DFT results

| Crystal | System | Functional | Remark | Hf 4f7/2 BE (vs. E<sub>vac</sub> of the adsorbate-free surface, one-point calibration to experiment) [eV] |
|---|---|---|---|---|
| fluorinated m-HfO<sub>2</sub>(-111) at a coverage of 18.3 F atoms nm⁻² | surface Hf atom (bonded to 4 F and 4 O; 2.2 Å below the adsorbate-free surface's top heavy atom) beside intact adsorbed NH3, coverage 0.76 per nm² | HSE06 ΔSCF on r²SCAN+rVV10 geometries | its lab check passed, but had no case like this; the surface is metastable, as it has a lower form; its calibration, in a metal, may not carry over; a bond of the surface opens; less sure for a transition metal in a compound | 25.00 |